{"formula": "dissociation of gas-phase MoHCl3⁺ into MoCl3⁺ and H", "xc": "ωB97M-V//ωB97X-D3(BJ)", "remark": "not checked against measurements", "dissociation energy at 0 K [eV]": 2.44}
{"formula": "the gas-phase dissociation ZnMeI⁺ → ZnMe⁺ + I", "xc": "ωB97M-V//ωB97X-D3(BJ)", "remark": "not checked against measurements", "dissociation energy at 0 K [eV]": 1.41}